Calculated properties

At the PBEsol level, HfTi3Si8 in Amm2 (-2% biaxial strain in the (100) plane) shows a density of states within about 0.4 eV of the Fermi level of 0.266 states/eV per atom, an energy relative to the unstrained cell of 10.77 meV/atom and a mean in-plane stress, positive in tension of -5.628 GPa.
At the PBEsol level, TiMo2WS8 in P3m1 shows a density of states within about 0.4 eV of the Fermi level of 0.129 states/eV per atom.
At the revPBE level, Zr4Co7Ge6 in Im-3m (+1% uniaxial strain along [001], other dimensions held) shows a density of states within about 0.4 eV of the Fermi level of 0.561 states/eV per atom, an energy relative to the unstrained cell of 1.204 meV/atom and a uniaxial stress, positive in tension of 2.607 GPa.
According to LDA, ZrWMnOs in I-4m2 has a density of states within about 0.4 eV of the Fermi level of 0.891 states/eV per atom and a largest spin moment on one atom of 0.699 μB.
At the LDA level, Ti4S5Se3 in P3m1 (P3m1 order with 30% unlike pairs) shows a density of states within about 0.4 eV of the Fermi level of 0.442 states/eV per atom.
At the PBEsol+U level, LuAu3Al7 in R-3c shows a density of states within about 0.4 eV of the Fermi level of 0.197 states/eV per atom.
At the r2SCAN level, MgTi11Si8 in P4/m (-0.8% equibiaxial strain in (001)) shows a density of states within about 0.4 eV of the Fermi level of 0.687 states/eV per atom.
At the PBE level, Ag9InSbBi in P3m1 shows a density of states within about 0.4 eV of the Fermi level of 0.309 states/eV per atom.